Computed values

compound	space group	system	theory	remark	result
TiRu₅Si₄	P4/mmm, No. 123	-	LDA	-	near-Fermi-level density of states (DOS, window half-width ≈ 0.2 eV) 0.287 states/eV per atom
Ti₄AsN₂S	P6̄m2, No. 187	-	SCAN	-	near-Fermi-level density of states (DOS, window half-width ≈ 0.2 eV) 0.344 states/eV per atom
Mo2RhCu	Pmmm	on the lattice of Mo2RhPt	PBEsol	-	near-Fermi-level density of states (DOS, window half-width ≈ 0.2 eV) 0.726 states/eV per atom; mean carrier speed at the Fermi energy 4.187 10⁵ m/s
Hg4Se3Te	R-3m	-	HSE06	doubtful	near-Fermi-level density of states (DOS, window half-width ≈ 0.2 eV) 0.386 states/eV per atom
ordered Ga₀.₆In₀.₄Bi	I4̄m2, No. 119	-	HSE06	-	near-Fermi-level density of states (DOS, window half-width ≈ 0.2 eV) 0.038 states/eV per atom
Ba₂Sb	I4/mmm, No. 139	[110] axis strained uniaxially by -1%	HSE03	doubtful	near-Fermi-level density of states (DOS, window half-width ≈ 0.2 eV) 0.445 states/eV per atom
ScGe2	Cmcm	+2% biaxial strain in the (001) plane, other dimensions held	HSE12s	-	near-Fermi-level density of states (DOS, window half-width ≈ 0.2 eV) 0.377 states/eV per atom; energy difference ΔE with respect to the unstrained lattice 8.722 meV atom⁻¹; half-trace of the in-plane stress tensor (compression negative) 3.638 GPa
Hf₃Si₂	P4/mbm, No. 127	-2% equibiaxial strain in (110)	AM05	-	near-Fermi-level density of states (DOS, window half-width ≈ 0.2 eV) 0.659 states/eV per atom; energy difference ΔE with respect to the unstrained lattice 13.32 meV atom⁻¹; half-trace of the in-plane stress tensor (compression negative) -6.257 GPa